Relaxed structures from a DFT study of these cases:
- C on O's site with added H near the interface of amorphous SiO2 on amorphous InGaZnO4
- C on O's site near the interface of amorphous SiO2 on amorphous InGaZnO4

They can include metastable forms and reference structures, such as a clean host or a free molecule. Learned potentials proposed many of the starting structures, and made any amorphous part.

A periodic cell (CGa20HIn20O149Si35Zn20, charge +3), relaxed in r2SCAN:
246
Lattice="11 0 0 0 11 0 0 0 26.3236" pbc="T T T"
O 6.868 4.748 0.007
O 7.576 10.075 0.047
Si 9.252 10.197 0.017
O 4.703 10.45 0.015
O 9.782 0.657 0.295
O 6.71 2.012 0.273
Zn 0.386 6.037 0.344
O 1.55 7.65 0.312
O 4.681 3.843 0.423
Zn 8.812 2.23 0.495
Ga 6.264 0.289 0.635
O 2.276 2.63 0.685
O 2.001 10.475 0.683
In 5.3 5.925 0.894
O 9.483 6.338 0.889
H 1.183 3.798 1.186
O 9.868 9.237 1.222
O 6.335 7.813 1.284
O 0.548 4.46 1.536
Ga 0.785 9.051 1.536
In 8.407 7.727 1.829
In 1.645 1.128 1.998
O 8.753 3.248 2.101
Zn 3.858 3.359 2.065
O 6.303 10.892 2.412
O 4.427 5.401 2.723
Zn 5.322 9.132 2.651
Ga 10.386 3.653 2.761
O 1.196 6.58 3.017
C 0.533 7.598 2.958
O 5.769 2.84 3.092
O 0.915 10.385 3.056
O 0.294 2.099 3.201
O 3.849 10.385 3.224
O 3.089 2.121 3.349
Zn 7.732 2.409 3.446
O 8.171 8.467 3.718
Zn 7.63 10.276 3.823
In 5.064 0.999 3.943
Ga 5.697 4.543 3.858
O 7.181 5.552 4.04
Zn 3.767 6.889 4.04
O 8.659 0.811 4.137
Ga 2.362 10.037 4.199
O 10.195 4.554 4.345
O 5.301 8.03 4.266
In 10.693 0.577 4.572
In 10.117 7.981 4.707
Zn 0.851 5.23 4.849
Zn 7.012 7.292 5.003
O 2.611 8.449 4.972
O 2.615 5.849 5.111
Ga 2.625 2.173 5.188
O 6.33 10.829 5.197
O 1.861 0.455 5.38
O 7.367 2.928 5.386
O 4.899 4.492 5.518
In 8.459 4.772 5.601
O 10.603 9.748 5.69
O 4.34 1.838 5.822
Zn 5.198 9.346 5.798
O 8.759 6.865 5.948
O 1.846 3.54 6.139
O 0.343 6.764 6.106
In 8.108 1.115 6.346
O 10.191 1.65 6.266
Ga 2.03 7.465 6.416
Ga 3.341 4.825 6.5
Ga 5.838 3.312 6.619
O 6.307 8.011 6.934
Zn 10.965 3.127 7.079
O 4.032 10.115 7.113
O 6.929 4.606 7.429
O 9.67 4.652 7.415
In 1.893 10.573 7.367
O 6.199 1.666 7.507
O 3.255 6.449 7.499
Ga 10.065 6.588 7.502
Ga 4.53 0.819 7.567
Zn 10.095 9.785 7.57
O 8.198 10.452 7.603
O 1.645 8.585 7.876
O 4.064 3.859 7.994
Zn 4.969 7.223 7.991
Ga 7.597 8.759 8.046
O 2.805 1.298 8.151
O 9.309 8.086 8.327
O 8.605 2.097 8.468
Ga 8.098 3.899 8.654
O 0.277 10.889 8.69
Ga 2.561 2.987 8.757
O 0.398 6.246 8.836
O 0.756 3.332 8.898
Ga 6.832 1.37 9.282
In 2.182 7.171 9.45
O 5.082 0.563 9.514
Zn 9.82 1.071 9.584
O 4.234 7.852 9.629
Ga 10.828 4.753 9.686
Zn 5.035 4.247 9.833
O 6.921 8.936 9.769
O 6.697 3.172 9.911
O 8.967 4.88 9.984
In 4.957 9.644 10.242
Zn 0.965 9.942 10.322
O 3.359 3.101 10.451
O 6.106 5.893 10.531
O 3.27 5.742 10.631
O 7.766 0.588 10.667
O 2.941 10.265 11.02
O 10.281 10.642 11.04
In 8.434 9.544 11.086
Ga 7.84 5.787 11.206
O 1.3 8.193 11.152
In 3.403 1.25 11.323
O 9.704 2.413 11.424
O 0.484 5.005 11.401
Ga 4.68 6.722 11.37
Zn 2.334 4.341 11.591
O 8.854 7.273 11.699
In 7.596 2.45 11.837
O 1.385 1.723 12.107
O 5.528 1.953 12.136
O 4.818 8.505 12.152
Ga 10.672 1.057 12.312
In 0.164 6.93 12.411
O 7.569 4.49 12.546
Zn 10.322 3.92 12.557
In 2.705 9.014 12.893
O 7.58 9.48 12.97
O 4.57 5.756 13.124
O 2.194 6.929 13.411
O 3.556 1.025 13.459
O 2.447 4.256 13.542
O 9.871 0.007 13.639
Si 5.124 1.438 13.645
O 10.122 5.542 13.649
Zn 8.482 7.825 13.618
Ga 5.77 9.15 13.703
O 10.362 8.358 13.759
O 5.938 0.058 13.918
O 1.3 10.151 13.87
O 8.161 2.069 14.012
O 10.753 2.615 13.997
In 6.052 4.401 13.997
Si 3.124 5.7 13.965
Zn 7.893 0.114 14.109
In 1.925 2.229 14.145
Si 10.8 9.82 14.312
O 6.65 7.676 14.478
O 4.056 9.168 14.625
O 5.299 2.653 14.654
Si 9.418 2.53 14.961
Si 9.766 5.469 15.233
O 9.118 4.017 15.533
O 3.462 5.764 15.535
O 8.68 6.656 15.553
O 6.404 5.313 15.726
Si 7.036 6.756 15.782
O 10.341 9.928 15.876
O 1.989 2.115 16.114
O 0.112 5.706 16.068
O 9.743 1.524 16.176
Si 3.991 9.705 16.186
O 5.331 10.581 16.374
O 7.865 10.818 16.412
O 2.698 10.586 16.549
Si 9.483 0.015 16.714
O 4.359 3.76 16.999
Si 3.615 5.176 17.052
O 6.642 7.521 17.132
Si 2.409 1.055 17.231
O 4.152 8.473 17.202
Si 6.488 0.22 17.265
O 6.27 1.817 17.354
O 2.112 5.039 17.65
Si 0.604 5.612 17.603
Si 4.938 2.58 17.923
O 4.511 6.119 18.025
Si 5.242 7.553 17.967
O 3.754 1.48 18.052
O 0.578 7.115 18.214
O 1.211 0.932 18.306
O 9.809 10.867 18.267
O 10.571 4.668 18.419
O 6.522 10.584 18.744
Si 10.829 0.821 19.112
O 10.011 2.211 19.262
O 5.382 3.202 19.354
O 5.722 8.149 19.402
O 2.591 8.24 19.568
Si 10.326 3.723 19.706
Si 1.145 7.511 19.668
Si 5.885 9.692 19.928
O 3.137 4.143 20.313
O 4.361 10.079 20.34
O 0.152 8.53 20.44
O 1.33 6.148 20.515
O 0.137 0.177 20.55
O 0.665 3.618 20.591
Si 4.711 3.974 20.587
O 9.144 4.346 20.651
O 5.279 5.481 20.803
Si 3.308 8.958 20.838
Si 1.785 4.681 20.986
Si 0.57 9.835 21.321
O 6.769 9.901 21.255
O 3.991 7.764 21.724
O 2.153 9.733 21.663
O 4.943 3.123 21.947
Si 4.997 6.531 21.997
Si 8.811 4.11 22.211
O 7.553 3.128 22.357
O 6.446 7.122 22.365
O 1.952 4.753 22.588
O 10.825 9.849 22.739
Si 6.74 10.494 22.772
O 6.098 0.975 22.861
Si 6.13 2.575 22.881
O 10.136 3.54 22.944
O 8.882 8.096 22.851
O 8.433 5.491 23.066
Si 7.779 6.994 23.209
O 8.309 10.655 23.199
O 4.402 5.662 23.263
Si 9.43 9.519 23.42
Si 2.946 5.148 23.771
O 5.949 9.525 23.773
O 5.878 3.136 24.393
Si 10.537 3.62 24.508
O 2.336 6.449 24.549
O 3.007 3.815 24.715
O 7.455 7.08 24.826
O 0.723 2.577 24.863
O 2.877 9.207 24.931
O 10.802 5.169 24.989
O 9.727 9.417 25.011
O 2.93 1.034 25.068
O 9.124 3.337 25.298
Si 2.266 2.519 25.361
In 8.673 5.428 25.547
Si 2.741 7.678 25.506
In 6.048 8.598 25.533
Si 3.13 10.577 25.788
Si 6.029 3.371 25.966
O 4.273 7.352 26.051

A periodic cell (CGa20HIn20O149Si35Zn20, charge +2, net moment 1 μB), relaxed in r2SCAN:
246
Lattice="11 0 0 0 11 0 0 0 26.3236" pbc="T T T"
O 7.437 9.776 0.097
Si 9.08 9.782 0.226
O 6.835 1.758 0.32
O 1.636 7.456 0.321
Zn 8.903 1.86 0.462
O 4.68 3.472 0.462
In 5.057 5.575 0.604
Ga 6.231 0.077 0.702
O 9.58 0.172 0.795
Zn 0.222 6.048 0.831
O 2.104 10.464 0.761
O 2.154 2.668 0.871
O 6.149 7.317 1.117
O 9.197 5.75 1.262
O 9.397 8.574 1.382
Ga 1.35 8.898 1.659
H 8.748 4.153 1.776
O 8.988 3.244 2.117
C 10.532 8.205 2.12
In 1.954 1.071 2.247
Zn 2.735 4.004 2.246
In 7.836 6.991 2.219
O 0.899 4.917 2.407
O 6.09 10.752 2.474
O 4.215 5.328 2.562
O 2.792 8.464 2.808
Zn 4.739 9.326 2.803
Ga 10.659 3.621 2.947
O 5.969 2.816 3.095
O 0.88 10.374 3.124
O 0.298 1.978 3.188
O 3.584 10.938 3.303
Zn 7.79 2.428 3.532
O 3.028 2.56 3.547
Ga 5.512 4.496 3.675
Zn 3.692 6.946 3.69
O 7.927 8.45 3.704
O 7.032 5.6 3.777
Zn 7.442 10.272 3.863
In 5.067 1.19 4.041
O 8.569 0.815 4.198
Ga 2.304 9.908 4.184
O 5.133 8.123 4.325
Zn 0.755 5.605 4.439
In 9.984 8.108 4.384
In 10.662 0.567 4.631
O 10.227 4.384 4.592
O 2.521 6.072 4.917
Zn 6.847 7.456 5.104
Ga 2.584 2.199 5.309
O 6.171 10.841 5.278
O 1.769 0.546 5.437
O 4.836 4.568 5.389
O 7.284 3.057 5.5
In 8.27 4.896 5.517
O 10.493 9.706 5.557
O 8.71 6.902 5.724
O 2.751 9.013 5.677
O 4.318 1.899 5.939
O 0.273 6.966 5.882
Zn 5.014 9.301 6.017
O 10.123 1.735 6.342
O 1.864 3.612 6.294
Ga 3.268 4.981 6.329
In 7.959 1.187 6.39
Zn 10.839 3.519 6.547
Ga 1.965 7.527 6.461
Ga 5.639 3.44 6.703
O 6.277 7.941 7.005
O 9.469 4.759 7.294
In 2.06 10.457 7.304
O 3.137 6.443 7.413
Ga 10.053 6.614 7.351
O 6.678 4.876 7.513
Zn 10.124 9.713 7.463
O 8.258 10.469 7.473
O 6.171 1.794 7.62
O 4.258 10.14 7.623
Ga 4.529 0.957 7.75
O 4.031 3.907 7.873
O 1.518 8.556 8.036
Ga 7.584 8.839 7.973
O 2.739 1.302 8.137
O 9.274 8.06 8.197
Zn 5.644 6.639 8.403
O 0.319 10.897 8.436
Zn 10.322 1.533 8.453
O 8.504 2.228 8.471
Ga 2.377 3.058 8.452
Ga 7.952 4.031 8.631
O 0.432 6.09 8.603
O 0.512 3.222 8.713
Ga 6.818 1.504 9.441
In 2.264 6.996 9.363
O 4.319 7.684 9.508
Ga 10.754 4.712 9.605
O 5.011 0.748 9.708
O 6.88 9.12 9.656
O 6.603 3.341 9.903
Zn 4.816 4.124 9.886
O 8.928 4.972 9.898
In 4.787 9.638 9.858
Zn 0.862 9.713 10.043
O 3.097 3.062 10.225
O 6.236 6.115 10.372
O 3.45 5.579 10.547
O 2.804 10.165 10.737
O 7.626 0.742 10.886
O 10.274 10.469 10.856
In 3.091 1.17 11.023
O 1.327 8.04 11.019
In 8.35 9.713 11.014
Ga 7.893 5.886 11.197
O 0.495 5.033 11.27
Ga 4.738 6.761 11.308
O 9.725 2.589 11.425
Zn 2.312 4.306 11.513
O 8.913 7.349 11.66
Ga 10.547 0.992 11.896
In 7.705 2.673 11.881
O 1.244 1.708 11.985
O 4.756 8.56 12.015
O 5.651 2.544 12.326
In 0.101 6.959 12.329
Zn 10.547 3.904 12.608
O 7.556 4.69 12.561
In 2.673 8.979 12.731
O 7.568 9.528 12.926
O 4.532 5.769 13.044
O 3.553 1.139 13.08
O 2.16 6.919 13.344
O 9.877 0.108 13.431
O 2.411 4.223 13.442
Si 5.064 1.576 13.531
Ga 5.729 9.233 13.55
Zn 8.481 7.905 13.576
O 5.889 0.179 13.659
O 10.237 5.553 13.653
O 10.38 8.444 13.662
O 1.333 10.223 13.706
Zn 7.862 0.23 13.919
In 5.911 4.272 13.892
Si 3.08 5.677 13.876
In 1.879 2.105 14.04
O 8.177 2.151 14.043
O 10.819 2.728 14.13
Si 10.809 9.935 14.13
O 6.562 7.733 14.359
O 4.033 9.231 14.495
O 5.039 2.588 14.762
Si 9.442 2.601 14.993
Si 9.74 5.515 15.198
O 8.609 6.699 15.372
O 9.082 4.084 15.546
O 6.34 5.303 15.548
O 3.394 5.685 15.46
Si 6.95 6.752 15.606
O 10.379 10.064 15.701
O 2.001 2.038 16.028
Si 4.01 9.696 16.073
O 9.704 1.588 16.223
O 10.986 5.783 16.173
O 5.376 10.542 16.253
O 7.888 10.79 16.385
O 2.719 10.555 16.487
Si 9.498 0.038 16.641
O 4.354 3.751 17.02
Si 3.561 5.133 16.989
O 6.599 7.451 17.013
O 4.143 8.459 17.089
Si 6.499 0.175 17.202
Si 2.425 1.015 17.175
O 6.284 1.772 17.302
O 2.062 4.963 17.601
Si 0.548 5.526 17.657
Si 4.958 2.539 17.873
Si 5.211 7.518 17.856
O 3.772 1.44 17.999
O 4.427 6.116 17.95
O 9.878 10.761 18.173
O 1.256 0.878 18.295
O 0.547 6.972 18.394
O 10.575 4.511 18.477
O 6.482 10.54 18.695
Si 10.879 0.658 19.091
O 10.041 2.03 19.334
O 5.45 3.123 19.314
O 5.701 8.092 19.301
O 2.598 8.148 19.644
Si 10.359 3.546 19.754
Si 1.202 7.333 19.81
Si 5.894 9.609 19.879
O 3.198 3.863 20.367
O 4.387 10.001 20.366
O 0.164 10.924 20.502
O 0.707 3.443 20.622
Si 4.79 3.843 20.58
O 1.512 5.959 20.602
O 0.209 8.277 20.677
O 9.209 4.141 20.765
O 5.226 5.398 20.783
Si 3.346 8.882 20.888
Si 1.866 4.451 21.031
O 6.814 9.723 21.208
Si 0.598 9.673 21.419
O 2.192 9.639 21.743
O 4.077 7.706 21.76
O 5.165 3.032 21.93
Si 5.02 6.421 22.011
Si 8.918 3.934 22.336
O 6.511 6.918 22.378
O 7.735 2.873 22.556
O 2.015 4.461 22.638
Si 6.763 10.275 22.749
O 6.135 0.765 22.785
O 10.844 9.757 22.847
Si 6.239 2.357 22.909
O 8.957 7.921 22.949
O 10.272 3.532 23.126
O 8.474 5.317 23.145
O 4.387 5.562 23.271
Si 7.828 6.823 23.254
O 8.313 10.447 23.26
Si 9.461 9.355 23.538
O 5.972 9.303 23.747
Si 2.902 5.123 23.783
O 2.196 6.515 24.28
O 5.88 2.802 24.434
Si 10.634 3.539 24.704
O 7.491 6.896 24.862
O 0.829 2.497 24.968
O 2.954 3.968 24.952
O 2.787 9.192 24.956
O 9.714 9.249 25.16
O 3.038 1.087 25.254
O 9.229 3.119 25.447
O 10.809 5.053 25.361
Si 2.665 7.601 25.379
In 5.992 8.362 25.531
Si 2.34 2.567 25.573
In 8.64 5.257 25.62
O 4.198 7.14 25.781
Si 3.152 10.543 25.821
Si 6.032 3.068 26.01
O 6.859 4.465 26.308
O 4.714 10.275 26.312

A periodic cell (CGa20HIn20O149Si35Zn20, net moment 1 μB), relaxed in r2SCAN:
246
Lattice="11 0 0 0 11 0 0 0 26.3236" pbc="T T T"
O 6.752 4.675 0.067
Si 8.953 10.043 0.107
O 6.594 1.999 0.427
O 1.654 7.44 0.381
O 9.51 0.481 0.464
O 4.516 3.831 0.53
Ga 6.133 0.253 0.649
Zn 8.775 2.156 0.623
Zn 0.317 5.931 0.72
O 2.183 2.469 0.771
In 5.153 5.89 0.841
O 2.065 10.341 0.784
O 9.371 6.111 1.157
O 6.156 7.716 1.276
O 9.107 9.027 1.321
Ga 1.528 8.723 1.839
Zn 2.979 3.898 2.021
In 8.079 7.414 2.087
In 2.001 0.99 2.241
O 9.091 3.259 2.18
O 1.068 4.756 2.185
H 10.371 8.093 2.322
O 6.192 10.785 2.415
O 4.336 5.421 2.708
Zn 4.99 9.213 2.664
O 3.125 8.466 2.785
Ga 10.737 3.599 2.878
C 0.188 7.647 2.907
O 6.078 2.875 3.157
O 0.971 10.243 3.161
O 0.497 1.998 3.313
O 3.682 10.948 3.259
Zn 7.936 2.491 3.485
O 3.191 2.556 3.46
Ga 5.658 4.558 3.751
Zn 7.571 10.318 3.798
O 7.133 5.704 3.851
Zn 0.848 5.984 3.886
Zn 3.81 6.983 3.887
O 8.104 8.495 3.876
In 5.154 1.211 3.997
O 8.671 0.85 4.229
Ga 2.487 9.887 4.174
O 5.257 8.196 4.395
O 10.456 4.534 4.512
In 10.76 0.578 4.659
In 10.033 8.109 4.767
O 2.474 6.12 4.941
Zn 6.911 7.391 5.112
Ga 2.671 2.22 5.202
O 6.302 10.913 5.251
O 1.889 0.552 5.405
O 4.885 4.633 5.438
In 8.503 4.919 5.379
O 7.383 3.157 5.556
O 2.732 8.987 5.706
O 10.55 9.82 5.739
O 4.382 1.917 5.915
O 8.706 6.899 5.941
Zn 5.188 9.365 6.007
O 0.27 6.997 6.146
In 8.017 1.217 6.349
O 10.213 1.843 6.307
O 1.964 3.56 6.303
Zn 10.962 3.645 6.345
Ga 3.257 4.988 6.292
Ga 1.967 7.521 6.533
Ga 5.725 3.511 6.722
O 6.317 7.948 7.038
O 9.544 4.734 7.312
In 2.112 10.481 7.271
O 3.107 6.391 7.453
Ga 10.065 6.612 7.528
O 6.243 1.835 7.607
Zn 10.11 9.824 7.628
O 4.343 10.163 7.569
O 8.225 10.531 7.567
Ga 4.609 0.986 7.697
O 6.683 4.907 7.657
O 4.1 3.91 7.899
Ga 7.612 8.842 7.985
O 2.837 1.28 8.2
O 1.662 8.618 8.181
Zn 10.456 1.652 8.338
O 9.31 8.129 8.327
Ga 2.477 3.052 8.445
Zn 5.733 6.59 8.413
O 0.409 10.985 8.44
O 8.589 2.212 8.461
Ga 8.049 4.017 8.6
O 0.64 3.244 8.768
O 0.431 6.148 8.799
Ga 6.944 1.443 9.4
In 2.342 6.962 9.412
O 4.407 7.636 9.511
O 5.127 0.711 9.681
Ga 10.833 4.665 9.672
O 6.907 9.061 9.68
In 4.83 9.613 9.777
O 6.709 3.279 9.924
Zn 4.927 4.099 9.857
O 8.996 4.928 9.928
Zn 0.979 9.653 9.971
O 3.207 3.048 10.247
O 6.293 6.059 10.439
O 3.513 5.563 10.591
O 2.896 10.133 10.734
O 10.367 10.351 10.826
O 7.739 0.688 10.888
In 3.182 1.139 10.968
In 8.435 9.615 10.962
O 1.421 8.02 11.091
Ga 7.958 5.841 11.22
O 0.578 4.976 11.34
Ga 4.801 6.732 11.336
O 9.798 2.552 11.411
Zn 2.408 4.262 11.537
O 8.979 7.306 11.674
Ga 10.602 0.924 11.793
In 7.762 2.667 11.82
O 1.302 1.626 11.948
O 4.785 8.504 12.05
O 5.723 2.52 12.348
In 0.167 6.914 12.343
Zn 10.606 3.848 12.623
O 7.63 4.653 12.596
In 2.708 8.947 12.727
O 7.602 9.462 12.87
O 3.614 1.115 13.054
O 4.58 5.725 13.094
O 9.936 0.074 13.365
O 2.198 6.872 13.389
Si 5.119 1.542 13.531
O 2.469 4.168 13.471
Ga 5.763 9.202 13.542
O 5.939 0.136 13.629
O 10.25 5.515 13.646
Zn 8.527 7.877 13.581
Zn 7.919 0.216 13.698
O 10.427 8.409 13.67
O 1.378 10.196 13.752
In 5.97 4.223 13.899
Si 3.121 5.629 13.905
In 1.907 2.019 13.993
O 8.219 2.106 14.002
O 10.863 2.689 14.149
Si 10.837 9.911 14.116
O 6.615 7.752 14.419
O 4.059 9.221 14.504
O 5.104 2.534 14.781
Si 9.464 2.554 14.97
Si 9.751 5.461 15.182
O 8.64 6.657 15.39
O 9.079 4.035 15.521
O 3.4 5.665 15.499
O 6.354 5.29 15.552
Si 6.984 6.729 15.633
O 10.335 10.045 15.669
O 2.063 1.998 15.981
O 0.012 5.699 16.146
Si 4.028 9.699 16.072
O 9.698 1.556 16.216
O 5.345 10.622 16.227
O 2.712 10.506 16.524
O 7.866 10.77 16.456
Si 9.473 0.01 16.635
Si 3.558 5.133 17.026
O 4.349 3.748 17.066
O 6.648 7.393 17.066
O 4.226 8.473 17.093
Si 6.471 0.2 17.207
Si 2.433 0.994 17.158
O 6.286 1.799 17.356
O 2.058 4.972 17.646
Si 0.53 5.503 17.651
Si 4.939 2.53 17.919
Si 5.249 7.506 17.884
O 3.763 1.418 18.007
O 4.428 6.124 17.976
O 9.902 10.736 18.158
O 1.237 0.927 18.254
O 0.477 6.978 18.328
O 10.544 4.508 18.478
O 6.373 10.544 18.683
Si 10.87 0.681 19.058
O 9.996 2.031 19.296
O 5.707 8.091 19.335
O 5.37 3.084 19.389
O 2.521 8.102 19.622
Si 10.292 3.543 19.754
Si 1.091 7.348 19.762
Si 5.81 9.631 19.884
O 4.281 9.95 20.344
O 3.113 3.962 20.352
O 0.191 10.976 20.471
O 0.639 3.434 20.627
Si 4.693 3.84 20.628
O 1.321 5.971 20.571
O 0.103 8.333 20.582
O 9.119 4.13 20.737
O 5.221 5.364 20.827
Si 3.264 8.819 20.88
Si 1.76 4.493 21.025
O 6.707 9.882 21.195
Si 0.53 9.69 21.379
O 3.979 7.635 21.747
O 2.113 9.571 21.735
O 4.952 3.017 21.996
Si 4.957 6.386 22.053
Si 8.797 4 22.321
O 6.414 6.938 22.434
O 7.53 3.034 22.541
O 1.904 4.54 22.622
O 10.752 9.8 22.775
Si 6.676 10.388 22.755
O 6.039 0.87 22.935
O 8.829 8.021 22.907
Si 6.083 2.471 23.007
O 10.133 3.501 23.083
O 8.455 5.418 23.09
O 8.246 10.565 23.163
O 4.319 5.501 23.285
Si 7.761 6.886 23.281
Si 9.362 9.452 23.491
O 5.886 9.339 23.664
Si 2.851 5.018 23.813
O 2.217 6.385 24.445
O 5.736 3.003 24.51
Si 10.462 3.534 24.674
O 2.858 3.731 24.818
O 7.441 6.97 24.891
O 2.737 9.12 24.923
O 0.603 2.437 24.976
O 2.799 0.93 25.086
O 9.609 9.375 25.083
O 10.778 5.027 25.294
O 9.011 3.251 25.385
Si 2.686 7.565 25.438
Si 2.147 2.401 25.472
In 5.989 8.548 25.52
In 8.613 5.346 25.744
O 4.251 7.236 25.831
Si 3.043 10.476 25.799
Si 5.86 3.314 26.096
O 7.308 10.149 26.091
O 4.623 10.369 26.282

A periodic cell (CGa20HIn20O149Si35Zn20, charge -1), relaxed in r2SCAN:
246
Lattice="11 0 0 0 11 0 0 0 26.3236" pbc="T T T"
O 6.803 4.642 0.027
O 7.476 10.039 0.025
Si 9.149 10.159 0.024
O 9.594 0.641 0.27
O 6.65 1.975 0.442
O 1.435 7.592 0.411
O 4.569 3.823 0.542
Zn 0.362 5.833 0.608
Ga 6.209 0.228 0.733
Zn 8.797 2.26 0.657
O 2.216 2.469 0.713
O 2.118 10.534 0.714
O 9.397 6.257 0.797
In 5.273 5.881 0.918
O 9.735 9.188 1.203
O 6.369 7.695 1.283
Ga 0.527 8.652 1.82
Zn 2.989 3.86 1.976
In 8.438 7.627 1.952
O 1.073 4.661 2.102
In 2 0.952 2.222
O 9.065 3.334 2.218
O 6.133 10.707 2.479
H 10.296 6.453 2.604
O 3.301 8.263 2.646
Zn 5.158 8.954 2.618
O 4.409 5.331 2.73
Ga 10.773 3.539 2.87
C 10.897 7.26 3.028
O 0.916 10.049 3.075
O 0.373 1.844 3.152
O 6.044 2.75 3.21
O 3.546 10.937 3.33
Zn 7.925 2.485 3.502
O 3.107 2.577 3.478
Ga 5.674 4.444 3.811
O 8.053 8.511 3.771
Ga 2.54 9.484 3.809
O 7.138 5.568 3.945
Zn 3.853 6.871 3.877
Zn 7.537 10.312 3.888
In 5.084 1.094 4.037
Zn 0.955 5.893 3.953
O 8.645 0.847 4.224
O 5.28 8.112 4.467
O 10.526 4.387 4.559
In 10.738 0.557 4.671
In 10.03 8.082 4.768
O 2.54 6.065 5.006
Zn 6.948 7.309 5.055
Ga 2.641 2.224 5.22
O 6.3 10.882 5.326
In 8.575 4.877 5.376
O 1.698 0.699 5.493
O 4.878 4.544 5.483
O 7.396 3.138 5.606
O 2.59 9.003 5.577
O 10.341 9.834 5.739
O 4.324 1.831 5.931
O 8.699 6.876 5.949
Zn 5.194 9.301 6.024
O 0.285 7.007 6.208
O 10.139 1.821 6.337
In 8.002 1.187 6.363
O 1.978 3.554 6.401
Zn 10.971 3.587 6.406
Ga 3.292 4.962 6.372
Ga 2 7.521 6.516
Ga 5.774 3.504 6.767
O 6.327 7.924 7.07
In 2.083 10.489 7.167
O 9.553 4.727 7.354
O 3.15 6.412 7.478
Ga 10.068 6.616 7.546
O 4.309 10.125 7.544
O 6.227 1.821 7.618
Zn 10.069 9.832 7.643
Ga 4.596 0.95 7.683
O 6.683 4.901 7.715
O 8.164 10.567 7.704
O 4.116 3.885 7.937
Ga 7.597 8.83 8.014
O 1.715 8.637 8.168
O 2.839 1.228 8.277
Zn 10.439 1.622 8.35
Ga 2.471 3.014 8.437
Zn 5.733 6.582 8.425
O 9.301 8.129 8.355
O 0.404 10.962 8.427
O 8.586 2.205 8.515
Ga 8.058 4.008 8.626
O 0.63 3.212 8.797
O 0.426 6.152 8.839
Ga 6.965 1.399 9.399
In 2.342 6.963 9.409
O 4.41 7.618 9.541
O 5.149 0.67 9.677
Ga 10.833 4.649 9.677
O 6.891 9.009 9.719
In 4.817 9.594 9.749
O 6.703 3.246 9.939
Zn 4.928 4.082 9.863
Zn 0.998 9.65 9.926
O 8.998 4.907 9.968
O 3.203 3.042 10.257
O 6.29 6.035 10.468
O 3.503 5.559 10.606
O 2.904 10.111 10.749
O 10.377 10.323 10.825
O 7.745 0.668 10.927
In 3.179 1.12 10.924
In 8.443 9.587 10.946
O 1.417 8.022 11.091
Ga 7.957 5.837 11.239
Ga 4.796 6.723 11.343
O 9.798 2.536 11.421
O 0.577 4.964 11.35
Zn 2.406 4.254 11.536
O 8.985 7.3 11.684
Ga 10.597 0.903 11.776
In 7.761 2.678 11.8
O 1.299 1.595 11.932
O 4.777 8.482 12.075
In 0.168 6.909 12.332
O 5.731 2.524 12.364
Zn 10.604 3.84 12.619
O 7.636 4.651 12.619
In 2.706 8.947 12.715
O 7.6 9.447 12.861
O 3.618 1.111 13.028
O 4.58 5.711 13.108
O 9.943 0.067 13.364
O 2.197 6.867 13.393
Si 5.115 1.534 13.528
O 2.464 4.16 13.475
Ga 5.765 9.196 13.538
O 5.938 0.129 13.629
Zn 7.918 0.227 13.609
O 10.243 5.513 13.639
Zn 8.532 7.88 13.586
O 10.432 8.401 13.684
O 1.383 10.188 13.771
In 5.968 4.208 13.903
Si 3.116 5.62 13.903
In 1.906 2 13.96
O 8.22 2.101 13.994
O 10.868 2.688 14.149
Si 10.839 9.906 14.122
O 6.623 7.756 14.436
O 4.062 9.235 14.509
O 5.098 2.516 14.789
Si 9.463 2.551 14.956
Si 9.751 5.453 15.173
O 8.645 6.649 15.404
O 9.077 4.029 15.516
O 3.393 5.662 15.501
O 6.353 5.284 15.555
Si 6.988 6.72 15.637
O 10.334 10.047 15.678
O 2.095 2.001 15.947
O 0.023 5.68 16.128
Si 4.032 9.71 16.071
O 9.701 1.564 16.211
O 5.337 10.648 16.246
O 2.71 10.505 16.536
O 7.865 10.78 16.465
Si 9.47 0.022 16.63
Si 3.559 5.132 17.023
Si 2.438 1.007 17.136
O 4.362 3.755 17.076
O 6.654 7.377 17.077
O 4.24 8.479 17.084
Si 6.477 0.214 17.214
O 6.29 1.812 17.391
O 2.061 4.958 17.647
Si 0.545 5.521 17.633
Si 4.932 2.535 17.937
Si 5.25 7.507 17.88
O 3.758 1.423 18.005
O 4.416 6.133 17.977
O 1.228 0.976 18.217
O 9.895 10.782 18.162
O 0.524 7.02 18.258
O 10.541 4.575 18.495
O 6.406 10.547 18.688
Si 10.871 0.743 19.034
O 10.014 2.099 19.289
O 5.702 8.096 19.331
O 5.322 3.084 19.422
O 2.551 8.159 19.569
Si 1.122 7.404 19.694
Si 10.278 3.611 19.768
Si 5.824 9.635 19.876
O 4.301 9.993 20.32
O 0.209 0.05 20.447
O 3.056 3.947 20.406
O 1.346 6.039 20.518
O 0.122 8.402 20.484
O 0.589 3.541 20.694
Si 4.64 3.843 20.657
O 9.066 4.176 20.717
O 5.145 5.377 20.824
Si 3.276 8.865 20.844
Si 1.739 4.58 21.068
O 6.71 9.853 21.199
Si 0.547 9.74 21.313
O 3.973 7.685 21.722
O 2.122 9.621 21.684
O 4.916 3.042 22.032
Si 4.936 6.426 22.036
Si 8.77 4.016 22.305
O 6.422 6.964 22.317
O 7.494 3.066 22.524
O 1.892 4.745 22.655
O 10.758 9.812 22.698
Si 6.698 10.401 22.743
O 6.032 0.872 22.881
O 8.814 8.049 22.852
Si 6.064 2.47 23.009
O 10.108 3.485 23.029
O 8.438 5.445 23.094
O 8.275 10.623 23.098
Si 7.721 6.936 23.232
O 4.327 5.601 23.316
Si 9.368 9.482 23.406
O 5.998 9.348 23.715
Si 2.861 5.119 23.88
O 5.755 2.954 24.526
Si 10.518 3.486 24.611
O 2.279 6.434 24.636
O 2.901 3.77 24.785
O 7.365 6.993 24.821
O 0.685 2.402 24.856
O 2.962 0.995 24.989
O 2.818 9.158 24.985
O 9.639 9.419 24.987
O 10.857 4.975 25.183
O 9.063 3.228 25.333
Si 2.218 2.408 25.421
In 8.604 5.32 25.542
Si 2.657 7.662 25.638
In 5.991 8.564 25.586
Si 3.126 10.564 25.801
Si 5.892 3.286 26.107
O 4.218 7.307 26.087
O 4.744 10.406 26.234
